Simulation summary

Formula & Case & Method & Remark & Result \\
\hline
InGaZnO$_4$ (amorphous) & In atom (bonded to 5 O at 2.05 to 2.21 Å), defect-free, quenched sample 4 & r2SCAN with semicore states & such values missed their lab check, which had only other elements; a learned potential made the glass & ¹¹⁵In quadrupolar coupling constant C_Q 244 MHz \\
amorphous In-Ga-Zn oxide (In:Ga:Zn = 1:1:2) & In atom (bonded to 6 O; 3.39 Å from the defect) at an O vacancy (charge 0; the missing O was bonded to 1 In, 1 Ga and 2 Zn; nearest metals Ga at 1.7 Å, Zn at 1.7 Å, In at 1.8 Å, Zn at 2.3 Å and In at 3.4 Å) & HSE06 on r2SCAN geometries & such values missed their lab check, which had only other elements; a learned potential made the glass & ¹¹⁵In quadrupolar coupling constant C_Q 381 MHz \\
amorphous oxide with a metal composition of In:Ga:Zn = 2:1:1 & In atom (bonded to 6 O at 2.06 to 2.21 Å), defect-free, quenched sample 4 & r²SCAN & such values missed their lab check, which had only other elements; a learned potential made the glass & ¹¹⁵In quadrupolar coupling constant C_Q -153 MHz; electric field gradient asymmetry parameter 0.48 \\
amorphous oxide with a metal composition of In:Ga:Zn = 4:2:3 & In atom (bonded to 6 O; 3.22 Å from the defect) at an O vacancy holding one H (charge +1; as H on metal; the missing O was bonded to 3 In; nearest metals In at 2.0 Å, In at 2.2 Å, In at 2.2 Å, Ga at 3.0 Å and Zn at 3.1 Å) & HSE06 on r2SCAN geometries & such values missed their lab check, which had only other elements; a learned potential made the glass & ¹¹⁵In quadrupolar coupling constant C_Q -284 MHz \\
amorphous In2O3 & In atom (bonded to 6 O; 3.40 Å from the defect) at interstitial H (charge -1; as H on metal; nearest metals In at 1.8 Å, In at 2.0 Å, In at 2.2 Å, In at 3.0 Å and In at 3.4 Å) & LAK on r2SCAN geometries & such values missed their lab check, which had only other elements; a learned potential made the glass; usually not the lowest form at this charge; includes a lasting rearrangement of the glass & ¹¹⁵In quadrupolar coupling constant C_Q -154 MHz \\
amorphous oxide with a metal composition of In:Ga:Zn = 3:1:2 & In atom (with a share of the trapped electrons; neighbours O at 2.11, 2.18 and 2.29 Å; nearest metal Zn at 2.67 Å; 4.36 Å from the defect) at interstitial H (charge -1; as a hydroxyl; nearest metals Ga at 2.3 Å, In at 2.7 Å, In at 2.7 Å, Zn at 3.1 Å and In at 3.2 Å) & r²SCAN & such values missed their lab check, which had only other elements; a learned potential made the glass; metals trap two of the electrons, and in HSE06 such forms are almost never as stable as charge +1; includes a lasting rearrangement of the glass & ¹¹⁵In quadrupolar coupling constant C_Q -369 MHz; electric field gradient asymmetry parameter 0.73 \\
amorphous oxide with a metal composition of In:Ga:Zn = 2:2:1 & In atom (bonded to 5 O; 3.08 Å from the defect) at interstitial H (charge -1; as a hydroxyl; nearest metals Ga at 2.7 Å, Zn at 2.7 Å, In at 2.9 Å, In at 2.9 Å and In at 3.1 Å) & LAK on r2SCAN geometries & such values missed their lab check, which had only other elements; a learned potential made the glass; metals trap two of the electrons, and in HSE06 such forms are almost never as stable as charge +1 & ¹¹⁵In quadrupolar coupling constant C_Q 143 MHz \\